DFT results

[r2SCAN meta-GGA] fcc Al(111) with a thin melt-quenched Ru overlayer, layer of 29 atoms per nm², mean of 2 samples, 111 Å² surface cell (remark: a learned potential made the layer): mean interatomic distance of bonded Al–Ru pairs linking added atoms and substrate = 2.63 Å